DFT results

## monoclinic AuLaO₃ in P2₁/m, Zn_Au, 1 of 6 replaced
r²SCAN results
lattice constant a: 3.945 Å
lattice constant b: 6.598 Å
lattice constant c: 6.191 Å
mean distance from the doped site to its 4 nearest neighbours: 1.940 Å
change in volume per atom: -0.991 %

## NiRhF6 in P312
MACE-MPA-0 (machine-learned potential) results
elastic constant C44: 46.44 GPa
Poisson's ratio (Hill average): 0.208
longitudinal speed of sound in a polycrystal: 4.639 km/s
transverse speed of sound in a polycrystal: 2.818 km/s
elastic Debye temperature: 404.4 K

## Sc2TaRh9 in P4/mmm, neutral Ta vacancy, 48-atom cell
r²SCAN+SOC results
density of states within about 0.4 eV of the Fermi level: 0.889 states/eV per atom

## tetragonal Au₂Cu₂Sn in P4/mbm, Al_Sn, 1 of 6 replaced
HSE06 results
substitution energy: -0.28 eV